DFT results

We ran DFT (PBEsol) on a neutral phosphorus antisite on the zinc site in francium zinc phosphide (Fr<sub>4</sub>ZnP<sub>2</sub>) (space group R-3m, rhombohedral) (28 atoms/cell) (remark: doubtful: the moment doesn't fit the electron count, so bands are partly filled on this k-mesh) and found that its total spin moment m<sub>s</sub> of the cell is 2.75 Bohr magnetons and its max. atomic spin moment m<sub>s</sub> is 0.426 Bohr magnetons. We ran vdW-DF-cx on a (10-10) slab of Mg<sub>3</sub>Sc<sub>3</sub>Pd<sub>2</sub>Au intermetallic (around 12 Å in thickness, indices relative to the ordered structure's axes, outermost Mg exchanged for Cd) and found that its E<sub>vac</sub> − E<sub>F</sub> is 3.1 eV. We ran DFT (PBEsol) on the (110) face of SnSeTe (space group Pnma, orthorhombic) (film thickness 7.8 Å) and found that its surface energy σ is 0.3 J/m2. When a neutral zirconium antisite on the copper site in ZrNiCuAl intermetallic (space group P-3m1, trigonal) (32-atom simulation cell, with respect to the elemental phases) is calculated with HSE06 hybrid DFT (remark: doubtful: it includes the strain energy of another functional's geometry), the defect formation enthalpy ΔH<sub>f</sub> is 2.9 eV. When the (010) face of zinc bismuth oxide (ZnBi<sub>2</sub>O<sub>4</sub>) (space group C2/m, monoclinic) (film thickness 8.5 Å) is calculated with HSE12s+SOC (remark: doubtful: it includes the strain energy of another functional's geometry), the surface energy σ is 0.5 J/m2. When a neutral Ag-on-In antisite (next to 7 Au and 1 In) in Au6AgIn3 (space group P21/m) (40-atom cell, from the pure elements) is calculated with BEEF-vdW (remark: doubtful: it includes the strain energy of another functional's geometry), the defect formation enthalpy ΔH<sub>f</sub> is 0.2 eV. When a (001) slab of RuIr<sub>3</sub>Co intermetallic (around 10 Å in thickness, indices relative to the ordered structure's axes, outermost Ir exchanged for Rh) is calculated with PBEsol+DMFT, the largest paramagnetic-state d-shell local moment at long times is 0.520 Bohr magnetons, the instantaneous d-shell moment (maximum over sites) is 1.663 Bohr magnetons and the quasi-particle mass in units of the bare band mass is 1.424. We ran r2SCAN meta-GGA on Al substituting for Zn (site 2 of 3) in Mg3Zn3S4Se2 (space group P3m1) (1 in 12) (remark: doubtful: the moment doesn't fit the electron count, so bands are partly filled on this k-mesh) and found that its total spin moment m<sub>s</sub> of the cell is 0.556 Bohr magnetons and its max. atomic spin moment m<sub>s</sub> is 0.051 Bohr magnetons. We ran MS-PBEl on the (010) face of Ag<sub>4</sub>CuIn intermetallic (space group Amm2, orthorhombic) (film thickness 8.8 Å) (remark: doubtful: it includes the strain energy of another functional's geometry) and found that its surface energy σ is 0.8 J/m2. When the (010) surface of KNa2P (space group Pmmn) (16.0 Å film) is calculated with HSE12, the VBM depth below vacuum is 3.0 eV. When the (0001) face of ScZr<sub>3</sub>In<sub>3</sub> intermetallic (space group P6<sub>3</sub>/m, hexagonal) (film thickness 7.3 Å) is calculated with r2SCAN meta-GGA, the surface energy σ is 1.3 J/m2. We ran r2SCAN+rVV10 on strontium palladium arsenide (Sr<sub>3</sub>Pd<sub>2</sub>As<sub>3</sub>) (space group Cmcm, orthorhombic) and found that its density of states within about 0.4 eV of the Fermi energy is 0.351 states/eV per atom. We ran MACE-MPA-0 (machine-learned potential) on WTeO<sub>6</sub> (space group R-3, rhombohedral) and found that its mixing energy relative to TeO<sub>3</sub> and WO<sub>3</sub> in the R-3c structure is 10.54 meV/atom. When iron at the cobalt position (next to 6 Co, 2 Pd and 4 Pt) in Co<sub>5</sub>Pt<sub>2</sub>Pd intermetallic (space group I4/mmm, tetragonal) (1 of 20 replaced) is calculated with r2SCAN meta-GGA (remark: doubtful: the cells may differ in a second way, such as a distortion that only some of them made, so their differences needn't come from the stated change), the total spin moment m<sub>s</sub> of the cell is 45.67 Bohr magnetons. We ran DFT-LDA on the (11-20) face of lanthanum palladium copper germanide (La<sub>2</sub>PdCuGe<sub>2</sub>) (space group P-6m2, hexagonal) (film thickness 6.4 Å) and found that its computed bandgap energy is 0.0 eV. We ran r2SCAN meta-GGA on antimony at the sulfur position (site 1 of 3) in beryllium lanthanum lutetium sulfide (BeLa<sub>3</sub>LuS<sub>7</sub>) (space group P6<sub>3</sub>, hexagonal) (1 of 14 replaced) and found that its total spin moment m<sub>s</sub> of the cell is 1 Bohr magnetons and its max. atomic spin moment m<sub>s</sub> is 0.290 Bohr magnetons. When aluminum at the scandium position (site 3 of 3) in scandium indium nitride (Sc<sub>5</sub>InN<sub>6</sub>) (space group P2/m, monoclinic) (1 of 10 replaced) is calculated with r2SCAN meta-GGA, the computed largest energy gap near the Fermi level is 1.135 eV and the computed electronic gap between occupied and empty levels is 1.135 eV. We ran r2SCAN meta-GGA on P substituting for Ge in VCoGe (space group F-43m) (1 in 8) and found that its cell length a is 5.452 Å, its average of the 4 shortest interatomic distances from the doping site is 2.270 Å and its change in cell volume per atom is -0.896 %. When the (001) face of Ti<sub>2</sub>Pt<sub>3</sub> intermetallic (space group Cmcm, orthorhombic) (film thickness 6.9 Å) is calculated with r2SCAN+SOC, the density of states within about 0.2 eV of the Fermi energy is 0.639 states/eV per atom. We ran HSE06 hybrid DFT on BaCaMn<sub>4</sub>Bi<sub>4</sub> intermetallic (space group Pm, monoclinic) (remark: not the ground state; doubtful: it relaxed to a cell whose proportions differ from the given one's by over 8%) and found that its density of states within about 0.4 eV of the Fermi energy is 0.180 states/eV per atom, its spin polarisation near the Fermi level is -25.87 %, its max. atomic spin moment m<sub>s</sub> is 4.749 Bohr magnetons and its mixing energy relative to CaMn<sub>2</sub>Bi<sub>2</sub> and BaMn<sub>2</sub>Bi<sub>2</sub> in the P21/m structure is 10.79 meV/atom. When the (10-10) face of ScZnIn intermetallic (space group P-62m, hexagonal) (film thickness 19.7 Å) is calculated with HSE06 hybrid DFT, the computed bandgap energy is 0.0 eV. We ran BEEF-vdW on the (100) face of magnesium zinc nitride (Mg<sub>2</sub>ZnN<sub>2</sub>) (space group C2/m, monoclinic) (film thickness 18.5 Å) and found that its VBM depth below vacuum is 4.5 eV. We ran DFT (PBEsol) on GaAl<sub>4</sub>AsSb<sub>4</sub> (space group R3m, rhombohedral) (remark: without LO-TO splitting) and found that its maximum zone-center phonon frequency (no LO-TO splitting) is 350 1/cm. We ran DFT (PBEsol) on bismuth at the arsenic position (6-fold site) in lanthanum platinum arsenide (La<sub>2</sub>PtAs<sub>2</sub>) (space group P6<sub>3</sub>/mmc, hexagonal) (1 of 12 replaced) and found that its energy of substitution is 1.0 eV. When NbPd<sub>5</sub> intermetallic (space group C2/m, monoclinic) is calculated with rev-vdW-DF2, the density of states within about 0.4 eV of the Fermi energy is 0.806 states/eV per atom. We ran rVV10 on a sheet of InAlS3 (space group C2/m) (1 layer) and found that its energy of cleavage is 0.3 J/m2. When the (110) face of Pt<sub>4</sub>Cu intermetallic (space group I4/m, tetragonal) (film thickness 12.9 Å) is calculated with DFT-LDA (remark: doubtful: it includes the strain energy of another functional's geometry), the surface energy σ is 3.0 J/m2. We ran r2SCAN+D3(BJ)-ATM on zirconium titanium gallium carbide (Zr<sub>5</sub>TiGa<sub>2</sub>C<sub>2</sub>) (space group Amm2, orthorhombic) and found that its density of states within about 0.4 eV of the Fermi energy is 0.648 states/eV per atom and its mixing energy relative to Ti<sub>3</sub>GaC and Zr<sub>3</sub>GaC in the Cmcm structure is 23.63 meV/atom. We ran r2SCAN meta-GGA on aluminum indium gallium nitride (Al<sub>2</sub>InGaN<sub>4</sub>) (space group Cm, monoclinic) and found that its atomic volume is 12 Å³/atom. When substitutional hafnium on the tantalum site in Ba2CoTaO6 (space group #225) (1/4 substitution) is calculated with r2SCAN meta-GGA (remark: doubtful), the energy of substitution is 0.4 eV. When niobium at the vanadium position (8-fold site) in V<sub>7</sub>Sn intermetallic (space group I4/mmm, tetragonal) (1 of 28 replaced) is calculated with r2SCAN+SOC, the density of states within about 0.4 eV of the Fermi energy is 1.108 states/eV per atom. When Sr<sub>2</sub>ScPt<sub>4</sub>Zn<sub>3</sub> intermetallic (space group P-4m2, tetragonal) is calculated with r2SCAN+SOC, the density of states within about 0.4 eV of the Fermi energy is 0.400 states/eV per atom.